Calculated properties

RbTl2UBr6 [R3]
functional: r2SCAN+U
formation energy: -1.51 eV/atom

orthorhombic RhHfAs [Pnma]
functional: HSE06
calculated band gap: 0.00 eV

SrAlBi [Pnma]
functional: r2SCAN+rVV10
mean Bader basin volume (Sr): 21.1 Å³
mean Bader basin volume (Al): 23.7 Å³
mean Bader basin volume (Bi): 50.4 Å³

quaternary Heusler AlCoFeV
functional: r2SCAN
states at the Fermi level per eV per atom of its element (V 3d): 0.45
states at the Fermi level per eV per atom of its element (Fe 3d): 0.34
states at the Fermi level per eV per atom of its element (Co 3d): 0.37
states at the Fermi level per eV per atom of its element (Al 3p): 0.13

monoclinic In3Mg9Ba [C2/m]
functional: r2SCAN
reflectance (450 nm): 77 %
reflectance (550 nm): 77 %
reflectance (633 nm): 77 %
reflectance (650 nm): 77 %

rhombohedral Sb2Te2S [R-3m]
functional: r2SCAN+rVV10
bulk modulus: 32 GPa

C10H8CoN2O6V2 [P-1]
functional: r2SCAN+rVV10 shifted to the HSE06 gap
refractive index at 589 nm (at 39° from a): 1.84
refractive index at 589 nm (at 19° from b): 2.03
refractive index at 589 nm (at 51° from a): 2.06

rhombohedral Ac3LaS6 [R-3]
functional: r2SCAN+rVV10
field gradient Vzz (Ac): -18.5 ×10²¹ V/m²
field gradient's asymmetry (Ac): 0.33